First-principles data

Formula	Symmetry	System	Functional	Result
Ba2MgAu4Zn3	P-4m2	neutral Au vacancy defect (Vac_{Au}) (site 3 of 3), 30-atom supercell	HSEsol	density of states within about 0.4 eV of the Fermi level 0.428 states/eV per atom
Zr2TaNb2VN2	I4mm	-	MS-PBEl	density of states within about 0.4 eV of the Fermi level 0.744 states/eV per atom
OsRu8As6	R-3	-	DFT (r2SCAN)	density of states within about 0.4 eV of the Fermi level 0.651 states/eV per atom; energy of mixing from Ru3As2 and Os3As2 in the P-3m1 structure 0.662 meV/atom
PdSe2 (palladium diselenide)	Pa-3	Sn on the Pd site (Sn_{Pd}), sublattice concentration 1/8	DFT (r2SCAN)	density of states within about 0.4 eV of the Fermi level 0.558 states/eV per atom